First-principles data

an adatom of K on free-standing monolayer 2H-WSe2 was studied in HSE06 (remark: such sites, shapes and spins missed their lab check), where its Δz of K above the outermost atomic plane (q = -1) equals 2.53 Å and its Bader charge of the K atom in charge state -1 equals 0.85 e.
K adsorbed on free-standing monolayer 1T-SnS2 was studied in HSE06 (remark: such sites, shapes and spins missed their lab check), where its Δz of K above the outermost atomic plane (q = -1) equals 2.12 Å and its Bader charge of the K atom in charge state -1 equals 0.88 e.